First-principles data

| Formula | System | Theory | Remark | Result |
|---|---|---|---|---|
| rutile (titania) | substitutional Os impurity at the Ti site (OsTi), total magnetic moment 0 μB for q = +4 and 1 μB for q = +3 | DD-r²SCAN | an unsure charge correction; depends on the cell's size; such values missed their lab check | emission width at 0 K (electron capture at charge +4) 0.52 eV |
| gallium(III) arsenide | substitutional Re impurity at the Ga site (ReGa), most stable geometry for each charge state | r2SCAN | - | transition level above valence band (+1/0) 0.14 eV; pressure coefficient of the transition level's height above the valence band (+1/0) -16 meV/GPa; pressure coefficient of the transition level's depth below the conduction band (+1/0) 126 meV/GPa |